Simulation summary

hexagonal BaAuGe (space group P-6m2, No. 187); r²SCAN; E<sub>f</sub>: -0.72 eV per atom
tetragonal Th<sub>4</sub>N<sub>4</sub>I<sub>3</sub>Br (space group I4mm, No. 107); PBEsol; static dielectric constant: 17.5
ZrTiBr8 (space group P2), on the lattice of HfZrBr8; r2SCAN-L; calculated electronic band gap: 2.04 eV
MgCl2 (space group I-42d); HISS; calculated electronic band gap: 7.48 eV [expt.: MgCl2 (R-3m): band gap 9.2 eV]